{"formula": "ScInGaN3", "sg": "P3m1", "xc": "GW (G₀W₀@PBEsol)", "theoretical smallest valence-to-conduction band gap at the same k-point [eV]": 2.580}
{"formula": "antifluorite Li2Te", "sg": "Fm-3m", "xc": "PBEsol", "average electron effective mass [m_e]": 0.34}
{"formula": "inverse perovskite Sr₃NSb", "case": "at a pressure of 2 GPa", "xc": "PBEsol", "softest optical mode frequency at q = 0 (negative if unstable) [cm⁻¹]": 76.95}
{"formula": "rhombohedral magnesium zinc oxide MgZnO₂", "sg": "R3̄m, No. 166", "xc": "LDA", "atomic volume [Å³/atom]": 9.2}